When rhombohedral Cd2STe3Zn2 [R3m] is calculated with r2SCAN, the elastic constant C33 is 90.94 GPa, the elastic constant C44 is 16.40 GPa, the Poisson's ratio (Hill average) is 0.338, the longitudinal speed of sound in a polycrystal is 3.567 km/s, the transverse speed of sound in a polycrystal is 1.766 km/s and the elastic Debye temperature is 191.1 K.
When hexagonal AlGaRh2Ti2 [P-6m2] is calculated with PBEsol, the elastic constant C33 is 303.8 GPa, the elastic constant C44 is 31.13 GPa, the Poisson's ratio (Hill average) is 0.354, the longitudinal speed of sound in a polycrystal is 5.761 km/s, the transverse speed of sound in a polycrystal is 2.742 km/s and the elastic Debye temperature is 378.0 K.
When trigonal Al2Ca2Te5 [P-3m1] is calculated with HSE06+D3, the elastic constant C33 is 29.49 GPa, the elastic constant C44 is 7.84 GPa and the Poisson's ratio (Hill average) is 0.270.
We ran PBEsol on tetragonal C3N2V2Zr3 [I4/mmm] and found that its elastic constant C33 is 502.1 GPa, its elastic constant C44 is 142.2 GPa, its Poisson's ratio (Hill average) is 0.230, its longitudinal speed of sound in a polycrystal is 8.580 km/s, its transverse speed of sound in a polycrystal is 5.084 km/s and its elastic Debye temperature is 754.6 K.
When tetragonal AsBa4BrTe2 [I4/mmm] is calculated with PBEsol, the elastic constant C33 is 57.13 GPa, the elastic constant C44 is 10.66 GPa, the Poisson's ratio (Hill average) is 0.266, the longitudinal speed of sound in a polycrystal is 3.235 km/s, the transverse speed of sound in a polycrystal is 1.828 km/s and the elastic Debye temperature is 177.5 K.
When tetragonal AgHfSi2 [P4/nmm] (on the lattice of HfCuSi2) is calculated with r2SCAN, the elastic constant C33 is 256.7 GPa, the elastic constant C44 is 110.3 GPa, the Poisson's ratio (Hill average) is 0.277, the longitudinal speed of sound in a polycrystal is 5.886 km/s, the transverse speed of sound in a polycrystal is 3.271 km/s and the elastic Debye temperature is 439.2 K.
We ran r2SCAN on rhombohedral O12Sb6Te [R-3] and found that its elastic constant C33 is 101.6 GPa, its elastic constant C44 is 11.28 GPa, its Poisson's ratio (Hill average) is 0.283, its longitudinal speed of sound in a polycrystal is 2.587 km/s, its transverse speed of sound in a polycrystal is 1.423 km/s and its elastic Debye temperature is 184.6 K.
We ran PBEsol on ZnTiF6 [P-31c] and found that its elastic constant C33 is 94.69 GPa, its elastic constant C44 is 39.11 GPa, its Poisson's ratio (Hill average) is 0.120, its longitudinal speed of sound in a polycrystal is 4.309 km/s, its transverse speed of sound in a polycrystal is 2.831 km/s and its elastic Debye temperature is 397.1 K.
We ran CAM-B3LYP on LuNi2TaO6 [R3] and found that its elastic constant C33 is 269.0 GPa, its elastic constant C44 is 89.06 GPa, its largest spin moment on one atom is 1.726 μB, its Poisson's ratio (Hill average) is 0.302, its longitudinal speed of sound in a polycrystal is 5.936 km/s and its transverse speed of sound in a polycrystal is 3.159 km/s.
We ran HSE06 on trigonal Al2C2Cr3Mo [P3m1] and found that its elastic constant C33 is 389.7 GPa, its elastic constant C44 is 167.4 GPa, its Poisson's ratio (Hill average) is 0.210, its longitudinal speed of sound in a polycrystal is 8.400 km/s, its transverse speed of sound in a polycrystal is 5.091 km/s and its elastic Debye temperature is 747.0 K.
We ran HSE06 on YTiMoIr2 [I-4m2] and found that its elastic constant C33 is 272.2 GPa, its elastic constant C44 is 57.09 GPa, its Poisson's ratio (Hill average) is 0.345, its longitudinal speed of sound in a polycrystal is 4.994 km/s, its transverse speed of sound in a polycrystal is 2.428 km/s and its elastic Debye temperature is 304.3 K.
We ran LDA on trigonal As2Cd2Sr [P-3m1] and found that its elastic constant C33 is 94.32 GPa, its elastic constant C44 is 27.12 GPa, its Poisson's ratio (Hill average) is 0.275, its longitudinal speed of sound in a polycrystal is 4.027 km/s, its transverse speed of sound in a polycrystal is 2.245 km/s and its elastic Debye temperature is 257.2 K.
When MgCo2B2 [I4/mmm] is calculated with r2SCAN, the elastic constant C33 is 316.9 GPa, the elastic constant C44 is 115.2 GPa, the Poisson's ratio (Hill average) is 0.247, the longitudinal speed of sound in a polycrystal is 7.864 km/s, the transverse speed of sound in a polycrystal is 4.559 km/s and the elastic Debye temperature is 708.0 K.
When PbBiPO6 [P312] (on the lattice of BaBiPO6) is calculated with PBEsol, the elastic constant C33 is 94.24 GPa, the elastic constant C44 is 21.01 GPa, the Poisson's ratio (Hill average) is 0.330, the longitudinal speed of sound in a polycrystal is 4.182 km/s, the transverse speed of sound in a polycrystal is 2.106 km/s and the elastic Debye temperature is 288.1 K.
When rhombohedral MgS4Sc2 [R-3m] is calculated with HSE06+D3, the elastic constant C33 is 26.38 GPa, the elastic constant C44 is 6.92 GPa and the Poisson's ratio (Hill average) is 0.341.
We ran r2SCAN on trigonal Br2ClRb3 [P-3m1] (on the lattice of Cs3ClBr2) and found that its elastic constant C33 is 12.24 GPa, its elastic constant C44 is 5.15 GPa, its Poisson's ratio (Hill average) is 0.156, its longitudinal speed of sound in a polycrystal is 2.148 km/s, its transverse speed of sound in a polycrystal is 1.371 km/s and its elastic Debye temperature is 124.5 K.